At the r2SCAN level, Heusler MnCo2Sb (Fm-3m) shows a largest atomic spin magnetic moment of 3.638 Bohr magnetons, a Poisson's ratio ν_H in the Hill approximation of 0.290, a longitudinal acoustic velocity (polycrystalline average) of 5.718 km s⁻¹, a shear sound speed (polycrystalline) of 3.110 km s⁻¹ and a Θ_D (elastic) of 435.6 K.
According to WC, KCuVN2 (potassium copper vanadium nitride) (P-4m2) has a density of states within about 0.2 eV of the Fermi energy of 0.384 states/eV per atom, a near-E_F spin polarization of 45.17 % and a largest atomic spin magnetic moment of 0.685 Bohr magnetons.
According to PBEsol, the Mn-Co-Al compound Mn3Co3Al2 (P-4m2) has a total magnetic moment per atom of 1.2 Bohr magnetons per atom.
Measurements on MnSi (P213) find an ordered moment of 0.4 μB (B20, for Mn, approximate, low-temperature helical phase). According to PBEsol, B20 manganese monosilicide has a density of states within about 0.2 eV of the Fermi energy of 0.681 states/eV per atom, a near-E_F spin polarization of -36.89 % and a largest atomic spin magnetic moment of 0.925 Bohr magnetons.
At the PBEsol level, titanium carbide (TiC) (P-6m2) shows a density of states within about 0.2 eV of the Fermi energy of 0.210 states/eV per atom and an average electron speed at the Fermi level of 2.565 10⁵ m/s.
At the PBE level, VHI (P63/mmc) (P = 6 GPa) shows a V/N of 21 Å3/atom.
At the PW91 level, Li2BiSbF12 (P-1) shows a theoretical energy gap of 2.9 eV.
At the PET-OMAD-S (machine-learned potential) level, V6PN2 (P312) shows a K_0 of 222 GPa.
According to MS2, Pb2ZnS2Se (I-4m2) (remark: doubtful: it includes the strain energy of another functional's geometry) has a ΔH_f of -0.4 eV atom⁻¹.
At the MS2 level, SrCaHfZrO6 (F-43m) (remark: doubtful: it includes the strain energy of another functional's geometry) shows a ΔH_f of -3.3 eV atom⁻¹.
At the PET-OMat-S (machine-learned potential) level, ordered Sn0.125Si0.875 (R3) (P = 6 GPa) shows a lowest zone-centre optic mode frequency (negative when imaginary) of 77.66 cm-1.
According to GFN1-xTB (tight binding), a sheet of C (+3% biaxial strain in its plane) has an E_strain of 64.94 meV per atom and an average in-plane stress (tensile positive) of 12.35 N/m.
At the r2SCAN level, a sheet of CdI2 (+2% biaxial strain in its plane) shows a valence band maximum below the vacuum level of 6.8 eV.
According to SevenNet-0 (machine-learned potential), LiAgH2 (Pmn21) has a ΔH_f of -0.1 eV atom⁻¹.
According to SevenNet-l3i5 (machine-learned potential), lithium tantalate (LiTaO3) (Cmcm) has a relative energy vs. the Pnma polymorph of 40.00 meV per atom.
At the PBE level, RuB4 (Pnnm) (at 8 GPa) shows an a of 4.715 Å, a b of 5.512 Å, a c-axis length of 3.081 Å, a crystallographic density D_x of 5.986 g/cm³, a mean NN distance of 1.799 Å and a minimum first-shell distance around Ru of 2.091 Å.